| crystal | space group | system | method | result |
|---|---|---|---|---|
| FeAl<sub>3</sub>Si<sub>2</sub> | I4cm | Va<sub>Fe</sub><sup>×</sup>, periodic cell with 24 atoms | HSE06 | DOS near E<sub>F</sub> (about ±0.4 eV) 0.260 states/eV per atom |
| ordered NbW<sub>0.5</sub>Mo<sub>0.5</sub> | F-43m | - | rMS-RPBEl | DOS near E<sub>F</sub> (about ±0.4 eV) 0.663 states/eV per atom |
| W<sub>2</sub>MoVS<sub>8</sub> | Imm2 | P<sub>S</sub> (site 3 of 4), 1 in every 16 substituted | rVV10 | DOS near E<sub>F</sub> (about ±0.4 eV) 0.448 states/eV per atom |
| Sc<sub>3</sub>Cu<sub>2</sub>Zn<sub>3</sub> | P-62m | He<sub>i</sub><sup>×</sup>, periodic cell with 24 atoms | HSE12 | DOS near E<sub>F</sub> (about ±0.4 eV) 0.477 states/eV per atom |
| ordered PtS<sub>0.2</sub>Se<sub>1.6</sub>Te<sub>0.2</sub> | P3m1 | Va<sub>Pt</sub><sup>×</sup> (site 1 of 5), periodic cell with 45 atoms | GFN1-xTB (tight binding) | DOS near E<sub>F</sub> (about ±0.4 eV) 0.357 states/eV per atom |
| RhAu8 | I4/mmm | - | MS-PBEl | DOS near E<sub>F</sub> (about ±0.4 eV) 0.584 states/eV per atom |
| Ir<sub>4</sub>Co<sub>5</sub> | I4/mmm | - | AM05 | DOS near E<sub>F</sub> (about ±0.4 eV) 1.406 states/eV per atom; spin polarization P close to the Fermi level -8.15 %; largest on-site spin moment 1.186 μ_B |
| Sc<sub>4</sub>MoAl<sub>3</sub> | I4/mmm | Sc<sub>Al</sub><sup>×</sup> (8-fold site), periodic cell with 32 atoms | HSE06 | DOS near E<sub>F</sub> (about ±0.4 eV) 0.440 states/eV per atom |
| ordered Ta<sub>0.625</sub>Nb<sub>0.375</sub>W | Cmm2 | Hf<sub>Ta</sub> (site 5 of 5), dopant: Hf, 6.67% | PBEsol | DOS near E<sub>F</sub> (about ±0.4 eV) 0.778 states/eV per atom |
| Pt<sub>3</sub>Cu<sub>2</sub> | P4/m | - | r²SCAN+SOC | DOS near E<sub>F</sub> (about ±0.4 eV) 0.862 states/eV per atom |
| Ru<sub>5</sub>Si<sub>3</sub> | Pbam | Co<sub>Ru</sub> (next to 7 Ru and 6 Si), 1 in every 20 substituted | r2SCAN | DOS near E<sub>F</sub> (about ±0.4 eV) 0.690 states/eV per atom |
| Zr<sub>3</sub>C<sub>2</sub> | Immm | - | AM05 | DOS near E<sub>F</sub> (about ±0.4 eV) 0.492 states/eV per atom |